Computed values

C-doped Σ5 (310)[001] symmetric tilt grain boundary in fcc Cu, boundary loaded with 1.24 solute atoms per nm² | r2SCAN (remark: this method missed its lab check) | E<sub>seg</sub> at the most stable site (reference: most stable site in bulk Cu, negative = bound) -0.96 eV